Calculated properties

## BaMgSn (P4/nmm, no. 129)
DFT (r2SCAN) results
−ε1/ε2 at 532 nm: 0.00
532 nm reflectivity: 50 %
visible light transmission (VLT) at 10 nm film thickness: 21 %
reflectance contrast between polarisations at 532 nm: 1 points